Formula	Symmetry	Case	Theory	Remark	Arrhenius activation energy of the basal-plane mass-transport diffusion coefficient of W (not the tracer coefficient) at 300 °C [eV]	log10 of the mass-transport (not tracer) diffusion coefficient of W in cm²/s at 100 °C in the basal plane	log10 of the mass-transport (not tracer) diffusion coefficient of W in cm²/s at 300 °C in the basal plane	log10 of the mass-transport (not tracer) diffusion coefficient of W in cm²/s at 400 °C in the basal plane
tetragonal WSi2	I4/mmm	exactly stoichiometric	PBEsol + transition-state theory with r²SCAN vibrations	the same calculation in r2SCAN missed its lab check on diffusion in compounds; may not be converged with the cell's size; a lower path may exist	6.35	-84.9	-55.0	-46.7